Simulation summary

PBEsol predicts that a Mg-on-Ba substitution in cubic ZrBaO3 (Pm-3m, No. 221) (sublattice concentration 1/8) has a substitution energy E_sub of 2.5 eV.
r2SCAN gives a neutral Te interstitial in WNbCu6Te8 (P-4m2, No. 115) (32-site supercell) a maximum host-atom displacement Δr_max of 2.464 angstrom.
LDA+SOC gives a Zn-on-Co substitution (site 1 of 6) in PdCo (P3m1, No. 156) (16.7% Zn doping) an electronic density of states near the Fermi level (within about 0.4 eV) of 1.153 states/eV per atom, a net magnetic moment of the simulation cell (spin only) of 9.793 μB, a maximum site-projected spin moment of 1.786 μB and a largest absolute orbital contribution to an atom's magnetic moment of 0.108 μB.
MS-PBEl gives Sc3Te2S2 (C2/m, No. 12) an electronic density of states near the Fermi level (within about 0.2 eV) of 0.299 states/eV per atom.
r2SCAN gives Ta2CoAl3 (R-3m) a unit-cell parameter a of 5.063 angstrom and a cell parameter along the c axis of 11.78 angstrom.
optB88-vdW gives V2Bi4O11 (P-1, No. 2) a computed largest gap near E_F of 2.445 eV and a computed ε(lowest unoccupied) − ε(highest occupied) of 2.445 eV.
HSE06 gives FeAu2Ag6 (P-1) an electronic density of states near the Fermi level (within about 0.4 eV) of 0.250 states/eV per atom, a near-E_F spin polarization of -9.92 % and a maximum site-projected spin moment of 3.595 μB.
OFR2 predicts that NbHf3C4 (Cmmm, No. 65) has an electronic density of states near the Fermi level (within about 0.4 eV) of 0.229 states/eV per atom.
PBEsol predicts that MoZr2Si6 (C222, No. 21) has an electronic density of states near the Fermi level (within about 0.2 eV) of 0.259 states/eV per atom, a VRH shear modulus G of 122.0 GPa, a VRH-averaged elastic modulus E of 292.7 GPa, a Poisson's ratio from the Hill-averaged bulk and shear moduli of 0.199, a polycrystalline P-wave velocity of 7.722 km s⁻¹ and a shear sound speed (polycrystalline) of 4.733 km s⁻¹.
HSE12s gives PdAg4Zn5 (P4/mmm) a computed band gap of 0.0 eV.
r2SCAN+D3(BJ) predicts that a sheet of HfSTe (P2/m) (1 layer) has a ⟨d_NN⟩ of 2.654 angstrom, a separation of the outermost nuclei along the surface normal of 3.755 angstrom, a unit-cell parameter a of 3.776 angstrom and a unit cell dimension b of 6.548 angstrom.
LAK gives Pd12Al3Cd (Im-3m) (remark: doubtful: it includes the strain energy of another functional's geometry) a ΔH_f of -0.4 eV atom⁻¹.
r2SCAN gives the (11-20) surface of La2AgIn3 (P3m1) (7.3 Å film) (remark: doubtful: the cells may differ in a second way, such as a distortion that only some of them made, so their differences needn't come from the stated change) a surface energy per unit area of 1.0 J m⁻².
r2SCAN+rVV10 predicts that the (010) facet of CrV4Ti (C2/m, No. 12) (thickness t = 6.2 Å) has an electronic density of states near the Fermi level (within about 0.2 eV) of 1.339 states/eV per atom.
DD-r2SCANH+SOC predicts that RaSrCdSb2 (Cmc21) has a computed largest gap near E_F of 0.994 eV and a computed ε(lowest unoccupied) − ε(highest occupied) of 0.994 eV.
r2SCAN gives Cu4Pt5Mo (P4/mmm, No. 123) an electronic density of states near the Fermi level (within about 0.2 eV) of 0.697 states/eV per atom.
PBEsol predicts that RhCa2N2 (I4/mmm, No. 139) has an elastic stiffness coefficient c33 of 244.5 GPa, an elastic stiffness coefficient c44 of 46.79 GPa, a Poisson's ratio from the Hill-averaged bulk and shear moduli of 0.273, a polycrystalline P-wave velocity of 5.916 km s⁻¹, a shear sound speed (polycrystalline) of 3.308 km s⁻¹ and a Debye characteristic temperature from elastic data of 440.8 K.
BEEF-vdW gives CaPt3Al2 (P6/mmm) an electronic density of states near the Fermi level (within about 0.4 eV) of 0.289 states/eV per atom.
r2SCAN predicts that the neutral N vacancy (site 1 of 5) in Ga8N7P (Cm, No. 8) (32-site supercell) has an average displacement of first-nearest-neighbor atoms away from the defect site of -0.036 angstrom and a maximum host-atom displacement Δr_max of 0.217 angstrom.
PBEsol predicts that the (001) surface of YCu3P2 (C2/m) (19.0 Å film) has an electronic density of states near the Fermi level (within about 0.2 eV) of 0.269 states/eV per atom.
MACE-MPA-0 (machine-learned potential) gives In2AlCu3Ag6 (C2/m, No. 12) a VRH shear modulus G of 21.50 GPa, a VRH-averaged elastic modulus E of 59.43 GPa, a highest Γ-point phonon frequency of the simulation cell of 225.2 1/cm, a ΔE_mix vs. P4/mmm Ag2CuAl and P4/mmm Ag2CuIn of 4.846 meV/atom, a Poisson's ratio from the Hill-averaged bulk and shear moduli of 0.382 and a polycrystalline P-wave velocity of 3.547 km s⁻¹.
PBEsol gives ordered YAs0.5Sb0.5 (P6_3/mmc, No. 194) a ΔH_f of -1.4 eV atom⁻¹.
HSE06 gives ordered Cs2SeTe1.5S0.5 (P1, No. 1) a ΔH_f of -0.8 eV atom⁻¹.
PBEsol predicts that ordered Mg0.5Zn0.5Se (Cm, No. 8) has an average ε_∞ of 5.909 and an orientationally averaged refractive index in the long-wavelength limit of 2.431.
r2SCAN+D3(BJ)-ATM gives a Bi-on-S substitution (site 3 of 3) in HfS3 (P2_1/m, No. 11) (sublattice concentration 1/24) (remark: doubtful: it includes the strain energy of another functional's geometry) a substitution energy E_sub of 4.5 eV.
PBEsol+D3(BJ) gives anti-Ruddlesden-Popper Sr4Sb2O (I4/mmm, No. 139) a hole effective mass (harmonic mean over directions) of 0.253 m_0.
HSE06 predicts that the (110) facet of FeCrNbTa (P4mm, No. 99) (thickness t = 6.5 Å) (remark: doubtful: it includes the strain energy of another functional's geometry) has a surface energy per unit area of 2.2 J m⁻².
HSE06 predicts that InHg2Se (C2/m, No. 12) has a computed band gap of 0.0 eV.
Stillinger-Weber (force field) gives ordered ZnSe0.25S0.75 (Cm, No. 8) a B_0 of 79 GPa.
PET-OMat-S (machine-learned potential) predicts that BeHgS2 (Pmn21) has a VRH shear modulus G of 31.46 GPa, a VRH-averaged elastic modulus E of 81.23 GPa, a Poisson's ratio from the Hill-averaged bulk and shear moduli of 0.291, a polycrystalline P-wave velocity of 4.300 km s⁻¹, a shear sound speed (polycrystalline) of 2.334 km s⁻¹ and a Debye characteristic temperature from elastic data of 287.2 K.
HSE06+D3 gives a freestanding sheet of InTe (R-3m, No. 166) (layer count 2) a ⟨d_NN⟩ of 2.814 angstrom, a separation of the outermost nuclei along the surface normal of 14.55 angstrom and a mean interlayer distance of 9.046 angstrom.
PBEsol predicts that a neutral Y antisite on the Ni site (site 1 of 3) in AuNi4Y2As3 (P-4m2, No. 115) (vs. pure elements, 30 atoms/cell) has a formation enthalpy of 1.4 eV.